| compound | system | method | remark | Cl-Cl distance (broken bond, in the product) [Å] | Cl-Cl Mayer bond order (broken bond, in the product) | Ru-Cl distance (new bond in the product) [Å] | Ru-Cl Mayer bond order (new bond in the product) | Hirshfeld charge on the Ru in the product [e] |
|---|---|---|---|---|---|---|---|---|
| gas-phase oxidative addition Ru(tmm)(CO)2 + Cl2 → Ru(tmm)Cl2(CO)2 | tmm: trimethylenemethane | ωB97X-D3(BJ) | a species has a lower, rearranged form | 4.57 | 0.03 | 2.41 | 0.88 | 0.37 |